DFT results

We ran r²SCAN+rVV10 on Pbcn-phase Hf0.5Zr0.5O2 with Sc and Mo substituting 12.5% and 6.25% of the cations, respectively (σ = 0, single SQS configuration, Hf13Zr13Sc4Mo2O64) and found that its effective number of nearest neighbors of Sc is 5.7, its average bond length of Sc is 2.101 Å, its effective number of nearest neighbors of Hf is 5.7, its average bond length of Hf is 2.074 Å, its effective number of nearest neighbors of Zr is 5.7 and its average bond length of Zr is 2.091 Å.
When antipolar orthorhombic ZrO2 (space group Pbca) in which scandium substitutes for 6.25% of the cations and hydrogen for 3.12% of the anions (σ = 0, single SQS configuration, Zr30Sc2O62H2) is calculated with r²SCAN+rVV10, the effective number of nearest neighbors of Sc is 7.0, the average bond length of Sc is 2.157 Å, the effective number of nearest neighbors of Zr is 6.8, the average bond length of Zr is 2.147 Å, the effective number of nearest neighbors of O is 3.5 and the average bond length of O is 2.144 Å.
We ran r²SCAN+rVV10 on Sc:Hf0.75Zr0.25O2 in the non-polar Pbcn phase, with Sc on 6.25% of cation sites and compensating V_O on 1.56% of O sites (σ = 0, single SQS configuration, Hf23Zr7Sc2O63) and found that its effective number of nearest neighbors of Sc is 5.4, its average bond length of Sc is 2.080 Å, its effective number of nearest neighbors of Hf is 5.8, its average bond length of Hf is 2.079 Å, its effective number of nearest neighbors of Zr is 5.6 and its average bond length of Zr is 2.089 Å.
When the nonpolar Pbcn phase of ZrO2 with 6.25% cation-site Sc and 3.12% anion-site Cl substitution (σ = 0, single SQS configuration, Zr30Sc2O62Cl2) is calculated with r²SCAN+rVV10, the effective number of nearest neighbors of Sc is 5.6, the average bond length of Sc is 2.105 Å, the effective number of nearest neighbors of Zr is 5.6, the average bond length of Zr is 2.095 Å, the effective number of nearest neighbors of O is 2.9 and the average bond length of O is 2.097 Å.